Compound; Space group; System; Functional; Remark; ΔE_sub [eV]
rhombohedral Hf₂CSn; No. 166; Y_Hf, substituted fraction x = 1/14; PBEsol; -; 0.14
rhombohedral TiBaO₃; No. 160; Na_Ti, substituted fraction x = 1/7; PBEsol; -; 9.97
hexagonal Nb₃Ta₂HfN₆; No. 187; O_N (next to 6 Nb), substituted fraction x = 1/24; HSE06; -; -0.70
Hg4SiSe6; Cc; Al substituting for Si, 1 in 4; PBEsol; -; 0.19
trigonal Al₂GaP₃; No. 156; B_Ga (site 2 of 2), substituted fraction x = 1/8; PBEsol; -; 1.36
trigonal In₂Au₃PdCa₂; No. 156; Ba_Ca (14-fold site), substituted fraction x = 1/8; HSE06; -; 0.70
orthorhombic FeSr₄SbO₈; No. 65; N_O (next to 1 Fe), substituted fraction x = 1/16; r²SCAN; not the ground state; 4.43
AlB2-type YB₂; -; Sr_Y, substituted fraction x = 1/8; PBEsol; -; 3.12
monoclinic Au₅Sr₄Ge₃; No. 8; Zn_Au (site 4 of 5), substituted fraction x = 1/15; r²SCAN; -; 0.58
rhombohedral SrB₂PtO₆; No. 148; Co_B, substituted fraction x = 1/8; r²SCAN; doubtful: two programs disagree under PBEsol; 4.54
monoclinic CdPbI₄; No. 12; Al_Cd, substituted fraction x = 1/6; PET-OMat-S+D3(BJ) (machine-learned potential); -; 0.36
tetragonal WO3; P4/ncc; Li substituting for W, 1 in 8; BLYP; doubtful: it includes the strain energy of another functional's geometry; 8.09
hexagonal Zr₂Hf₃Ge₃; No. 193; Ta_Zr, substituted fraction x = 1/8; MS-PBEl; doubtful: it includes the strain energy of another functional's geometry; 0.58
monoclinic Zr₄MgSe₈; No. 12; S_Se (site 1 of 3), substituted fraction x = 1/16; r²SCAN; -; -0.35
trigonal GaIn₅Se₃S₃; No. 156; Pb_Ga, substituted fraction x = 1/4; LDA; doubtful: it includes the strain energy of another functional's geometry; 1.41
alpha-TeO₂; -; H_O, substituted fraction x = 1/16; MACE-MPA-0 (machine-learned potential); -; 2.58
orthorhombic BeSiN₂; -; Na_Si, substituted fraction x = 1/8; SevenNet-l3i5 (machine-learned potential); -; 9.62
V10Si6C; P-31m; W substituting for V (site 3 of 3), 1 in 20; PBEsol; -; 0.51
α-GeTe; No. 160; Pb_Ge, substituted fraction x = 1/27; r²SCAN; -; -0.69
triclinic Ga₃InZn; No. 1; Cd_Zn, substituted fraction x = 1/5; r²SCAN; -; 0.19
In3GaSe4; R3m; Te substituting for Se (site 3 of 4), 1 in 16; HSE06+D3(BJ); doubtful: it includes the strain energy of another functional's geometry; 0.42
rhombohedral TaLaBa₂O₆; No. 148; Sb_Ta, substituted fraction x = 1/4; r²SCAN; doubtful: two programs disagree under PBEsol; 5.11
rhombohedral ordered MgSe₀.₂₅Te₀.₇₅; No. 160; Bi_Se, substituted fraction x = 1/4; HSE06; doubtful: it includes the strain energy of another functional's geometry; 3.34
monoclinic AlIn₆As₄Sb₃; No. 8; Sn_In (site 3 of 6), substituted fraction x = 1/18; MACE-MPA-0 (machine-learned potential); -; 0.73
rutile GeO2; P42/mnm; H substituting for O, 1 in 16; r²SCAN; -; 5.53
L12 Pd₃Fe; No. 221; Na_Pd, substituted fraction x = 1/24; PBEsol; -; 1.23
KCdCO3F; P-6c2; Cl substituting for O, 1 in 18; LDA; doubtful: it includes the strain energy of another functional's geometry; 4.56
monoclinic ordered In₀.₇₅Al₀.₂₅P₀.₂₅As₀.₇₅; No. 6; Pb_Al, substituted fraction x = 1/4; PET-OMat-S (machine-learned potential); -; 1.37
hexagonal Ni₃PdLaB; No. 191; Mn_Ni, substituted fraction x = 1/18; r²SCAN; -; 0.59
cubic Co₂MnTa; No. 225; substitutional vanadium on the manganese site, substituted fraction x = 1/8; r2SCAN+rVV10; -; 0.56
monoclinic BiTl₂ScS₄; No. 10; Ge_Bi, substituted fraction x = 1/4; PBEsol; -; 0.68
hexagonal SnInY₄C₂; No. 187; Pb_In, substituted fraction x = 1/4; vdW-DF2; doubtful: it includes the strain energy of another functional's geometry; -0.45